{"formula": "OSG network (SiCOH) of composition Si27C18O45H54 with 1.5 silicon atoms per CH3 group", "case": "reaction Si-CH3 + HBr → Si-Br + CH4 of one molecule with one Si-CH3 bond, molecule alongside but not yet reacted, at one 1.83 Å bond between the attacked Si (bonded to 3 O, 1 C) and the leaving C (bonded to 3 H, 1 Si, at 110°, 110° and 113° to the bond), selected for its low transition state", "xc": "r²SCAN+rVV10", "remark": "the glass is a bond-switching model", "internuclear distance r between the attacked silicon and the leaving carbon [Å]": 1.83, "internuclear distance r between the attacked silicon and the bromine of the attacking molecule [Å]": 3.82, "Br(molecule)–H(transferred) distance [Å]": 1.44, "C···H distance (leaving atom to transferred atom) [Å]": 3.15}
{"formula": "clean Ge(001)-2×1", "case": "neutral Si atom on Ge's site, 1.28 nm² cell", "xc": "rev-vdW-DF2//r²SCAN+rVV10", "remark": "r2SCAN+rVV10 missed its lab check", "E_seg, 9th → 1st (outermost) layer (negative if favorable) [eV]": 0.25, "segregation energy from layer 9 to layer 2, negative if favorable [eV]": 0.07, "third-layer segregation energy between the dimer rows, referenced to the ninth layer, negative if favourable [eV]": 0.04, "E_seg, 9th → 3rd layer, under a dimer row (negative if favorable) [eV]": -0.01, "E_seg, 9th → 4th layer, between dimer rows (negative if favorable) [eV]": 0.04, "segregation energy from the ninth to the fourth atomic layer (under a dimer row), negative if favourable [eV]": -0.03}